DFT results

hydrolytic Si–Br bond cleavage by aqueous acid (H3O⁺) in the Si(SiH3)3–Br cluster model of halogen-etched Si, 2 additional explicit H₂O, etchant at 1 mol L⁻¹, associative reaction path / PBE0-D3(BJ)/SMD//B3LYP-D4 (remark: this method missed its lab check; in ωB97M-V/SMD it lies below a neighboring minimum, so is no barrier from that side; probably too high, as the hydronium must stay beside the bond) / ΔG_TS1 relative to the sum of the isolated reactants (Si–O bond making, T = 25 °C) 50.3 kJ mol⁻¹